{"formula": "Pb4SnSeTe4", "sg": "R-3m", "case": "(11-20) surface, 9.0 Å film", "xc": "optB88-vdW", "remark": "doubtful: it includes the strain energy of another functional's geometry", "γ_surf [J/m^2]": 0.37}